{"compound": "ScNb3O6", "space_group": "P6322", "method": "a fit to the RPA's screening (on r²SCAN's bands)", "screening wave vector [Å⁻¹]": 1.41}
{"compound": "orthorhombic LuPaO4", "space_group": "Pmmn", "system": "He_i", "method": "DFT-r2SCAN", "E_bind (single He interstitial) [eV]": -0.97, "change in cell volume induced by one extra helium atom [Å³]": 1.9, "change in total magnetic moment of the cell on adding one He atom [Bohr magnetons]": 0.00}
{"compound": "pyrochlore yttrium digermanate(331) surface", "method": "DFT-r2SCAN", "remark": "may be polar", "surface energy per unit area [J m-2]": 1.62}
{"compound": "rhombohedral Ag3Cr4S8", "space_group": "R3m", "method": "DFT-r2SCAN", "volume per atom [Å^3/atom]": 18.9}
{"compound": "hexagonal CsTa14Si14N35", "space_group": "P-6", "method": "DFT-r2SCAN", "incompressibility [GPa]": 84}
{"compound": "K2Ba5F12", "space_group": "R-3m", "method": "DFT-HSE06", "calculated minimum direct band gap [eV]": 7.42}
{"compound": "Ba2TeCl2", "space_group": "I4/mmm", "method": "r²SCAN+rVV10", "volume per atom [Å^3/atom]": 34.1}
{"compound": "trigonal CsNbTeO6", "space_group": "P312", "method": "DFT-r2SCAN", "calculated minimum direct band gap [eV]": 2.49}
{"compound": "orthorhombic FeNiSn(001) surface", "space_group": "Cmcm", "method": "DFT-r2SCAN", "surface energy per unit area [J m-2]": 1.17}
{"compound": "CoZr16Br31", "space_group": "R3m", "method": "r²SCAN+rVV10", "density ρ [g/cm^3]": 5.58, "decomposition energy (negative if stable) [meV atom⁻¹]": 63, "crystal binding energy relative to isolated atoms [eV/atom]": 4.47}
{"compound": "cubic GaBH4", "space_group": "F-43m", "method": "r²SCAN+rVV10", "density ρ [g/cm^3]": 2.19, "decomposition energy (negative if stable) [meV atom⁻¹]": 155, "crystal binding energy relative to isolated atoms [eV/atom]": 3.01}
{"compound": "Ba6RuSb2", "space_group": "Fm-3m", "method": "r²SCAN+rVV10", "formation energy from the elements [eV/atom]": -0.60}